Computed values

Crystal  Space group  Case  Theory  Remark  Result
cubic CaSiO3 perovskite  Pm-3m  Fe substituting for Si, 1 in 8  PBEsol  doubtful: the cell isn't fully relaxed  net spin magnetic moment per cell 2 Bohr magnetons; maximum local spin moment 1.519 Bohr magnetons
PtAu5(010) surface  Cmmm, no. 65  6.0 Å film  r²SCAN  -  average nearest-neighbor distance ⟨d_NN⟩ 2.831 Å; slab thickness d between the centres of the outermost atoms 3.917 Å; closest atom–atom distance 2.830 Å
Sr2Pt4NiGe3  P-4m2  neutral Sr interstitial, 30-atom cell  r²SCAN  -  max. displacement of host atoms 3.124 Å
RbLiPdF6(11-20) surface  P312, no. 149  5.2 Å film  HSE06  -  calculated E_g 2.18 eV
MgScNi  P4/mmm, no. 123  neutral vacancy on the Ni sublattice (V_Ni), 24-atom cell  PBEsol  -  density of states within about 0.4 eV of the Fermi energy 0.701 states/eV per atom
KCr5Se8  C2/m  neutral Se vacancy (site 4 of 4), 28-atom cell  r2SCAN+rVV10  -  net spin magnetic moment per cell 32 Bohr magnetons; maximum local spin moment 3.518 Bohr magnetons
MgAu2Ga(10-10) surface  P6_3/mmc, no. 194  3.8 Å film  HSE06  -  calculated E_g 0.00 eV
M'-LuTaO4  P2/c, no. 13  In replacing Lu (In_Lu), 1 in 4  r²SCAN  -  unit-cell parameter a 4.979 Å; lattice parameter b 5.740 Å; c-axis lattice parameter 5.216 Å; avg. dopant–NN distance (8 neighbors) 2.430 Å; relative change in volume per atom 3.759 %